Within r²SCAN+rVV10, BiFeInTe4 (P3m1) is found to have a ΔH_f of -0.21 eV/atom.